GGA-PBE run on trigonal ordered W0.5Mo0.5Al5 (P312), Al-site Pb (Pb_Al) (site 2 of 5), 1/30 substitution finished: density of states within about 0.4 eV of the Fermi level = 0.212 states/eV per atom
GGA-PBE run on hexagonal Ta2NbN3 (P-62m), Nb-site Bi (Bi_Nb), 1/6 substitution finished: density of states within about 0.4 eV of the Fermi level = 0.138 states/eV per atom
SCAN run on tetragonal Ba2NbTiO6 (P4/mmm) finished: density of states within about 0.4 eV of the Fermi level = 0.215 states/eV per atom
GGA-PBE run on Ag3Au5Zn8 (Pm-3m) (remark: doubtful) finished: density of states within about 0.4 eV of the Fermi level = 0.233 states/eV per atom
AM05 run on hexagonal GaSe(11-20) (P63/mmc), t_film = 3.8 Å finished: density of states within about 0.4 eV of the Fermi level = 0.424 states/eV per atom
GGA-PBE run on orthorhombic TiSnTe4 (Imma) finished: density of states within about 0.4 eV of the Fermi level = 0.630 states/eV per atom
GGA-PBEsol run on monoclinic HfAl3 (C2/m), neutral Hf vacancy (V_Hf), periodic cell with 32 atoms finished: density of states within about 0.4 eV of the Fermi level = 0.303 states/eV per atom
SCAN run on orthorhombic W2GeSiO8 (Cmmm), O-site N (N_O) (next to 1 Si), doped with 12.5% nitrogen finished: density of states within about 0.4 eV of the Fermi level = 0.174 states/eV per atom
revTPSS run on FeSi-type CrSi, neutral interstitial H atom (H_i), periodic cell with 32 atoms finished: density of states within about 0.4 eV of the Fermi level = 0.872 states/eV per atom, spin polarisation near the Fermi level = 15.15 %, net spin moment of the cell = 9.227 μB, largest spin moment on one atom = 0.852 μB
DFT-LDA run on cubic NaCu2 (Fd-3m) finished: density of states within about 0.4 eV of the Fermi level = 0.283 states/eV per atom
DFT-LDA run on hexagonal HfMoN2 (P-6m2) finished: density of states within about 0.4 eV of the Fermi level = 0.531 states/eV per atom
GGA-PBE run on hexagonal Au2InGa2 (P63/mmc), neutral Ga vacancy (V_Ga), periodic cell with 30 atoms finished: density of states within about 0.4 eV of the Fermi level = 0.382 states/eV per atom
GGA-PBEsol run on V2AlC MAX phase (P63/mmc) finished: density of states within about 0.4 eV of the Fermi level = 0.547 states/eV per atom
GGA-PBE run on hexagonal ordered Ta0.25Nb0.75N (P-6m2), neutral Ta-on-Nb antisite (Ta_Nb) (site 2 of 2), periodic cell with 32 atoms finished: density of states within about 0.4 eV of the Fermi level = 0.192 states/eV per atom
GGA-PBEsol run on BC8 Ge, substitutional Sb dopant (Sb_Ge), doped with 12.5% antimony finished: density of states within about 0.4 eV of the Fermi level = 0.348 states/eV per atom
DFT-LDA run on CuSnO2 (P4mm), Ga substituting for Cu, 12.5% Ga finished: density of states within about 0.4 eV of the Fermi level = 0.246 states/eV per atom